K<sub>4</sub>ThSe<sub>4</sub> [C2/m] by PBEsol -> cell volume per atom 36.1 Å^3/atom
Sc<sub>2</sub>STe<sub>2</sub> [R-3m], +1.6% (0001) biaxial strain by r2SCAN+rVV10 -> cell volume per atom 26.8 Å^3/atom